Calculated properties

gaseous PO2F, name: fluorodioxophosphorus by binary-encounter-Bethe (BEB) theory on G0W0 levels//ωB97X-D3(BJ) (remark: not checked against measurements) -> electron-impact total ionization cross section (TICS) at 15 eV 0.143 Å², electron-impact total ionization cross section (TICS) at 20 eV 1.12 Å², electron-impact total ionization cross section (TICS) at 30 eV 3.11 Å², electron-impact total ionization cross section (TICS) at 50 eV 5.23 Å², electron-impact total ionization cross section (TICS) at 70 eV 6.05 Å², electron-impact total ionization cross section (TICS) at 100 eV 6.34 Å²